First-principles data

## RhCoPt2 (R-3m)
HSE06 results
remark: doubtful: it includes the strain energy of another functional's geometry
formation energy from the elements: -0.20 eV atom⁻¹

## Ta2NbW2Mo2 (Amm2)
PBEsol results
formation energy from the elements: -0.07 eV atom⁻¹